Formula & Space group & Functional & Result \\
\hline
tetragonal W6Ta3As & P4/nmm & r2SCAN & enthalpy of formation -0.15 eV/atom \\
monoclinic V2OsO6 & P2_1 & r2SCAN & calculated bandgap 0.00 eV \\
hexagonal BiYF6 & P-6 & r2SCAN & cell volume per atom 14.2 Å³ per atom \\
Li2Ti2NbF15 & I4/m & r2SCAN+rVV10 & modulus of elasticity in shear 19.2 GPa; Young's modulus 47.6 GPa \\